First-principles data

| Crystal | Space group | Theory | avg. NN distance at the Ag site (4 neighbors) [Å] |
|---|---|---|---|
| InCd2AgSe4 | Cm, No. 8 | r²SCAN | 2.647 |